Computed values

Within r²SCAN+rVV10, C2H6Cd (P21/c) is found to have a formation energy of -0.02 eV/atom. Within r²SCAN+rVV10, Ge4Te2SeS (#42) is found to have a formation energy of -0.07 eV/atom. Sc12Ni6Ga (Im-3) was studied in DFT-r2SCAN, where its formation energy equals -0.38 eV/atom. C8H16CaO9P2 (#15) was studied in r²SCAN+rVV10, where its formation energy equals -0.98 eV/atom. Within DFT-r2SCAN, Cu5In (#12) is found to have a formation energy of 0.02 eV/atom. Within DFT-r2SCAN, CsPuIrO6 (#12) is found to have a formation energy of -1.88 eV/atom. Within DFT-r2SCAN, ZrNF (R-3m) is found to have a formation energy of -2.80 eV/atom. Y6Au5Sn (Cmmm) was studied in DFT-r2SCAN, where its formation energy equals -0.88 eV/atom.